{"formula": "β-Si3N4(0001) with 6.0 NH2 and 6.0 NH per nm², after 4.0 exchanges per nm² of NH2 for Cl", "case": "one impact of a neutral 25 eV Ar atom, incident along the normal, on a line that passes 1.45 Å from Cl 0.3 Å above the top and 1.65 Å from H 0.8 Å below the top, slab at 0 K", "xc": "r²SCAN molecular dynamics", "remark": "not checked against measurements; one trajectory, not a mean", "kinetic energy retained by the reflected argon [eV]": 2.12, "final-to-initial energy ratio of scattered Ar [%]": 8.5, "polar exit angle θf of scattered Ar, measured from the normal [°]": 17, "change in flight direction of the Ar projectile on reflection [°]": 163}